Calculated properties

Within r²SCAN+rVV10, HgTlI (P4/nmm, #129) is found to have a basal-plane hole effective mass of 0.22 m₀. Ba2BiCl (R-3m) was studied in r²SCAN+rVV10, where its basal-plane hole effective mass equals 1.4 m₀ and its hole mass parallel to the c-axis equals 2.7 m₀. TiNa₂RbF₆ (Pnnm, #58) was studied in r²SCAN+U, where its hole effective mass along [100] equals 31 m₀. Within r2SCAN, CuAg₃F₆ (R3̄, #148) is found to have a basal-plane hole effective mass of 41 m₀ and a hole mass parallel to the c-axis of 50 m₀.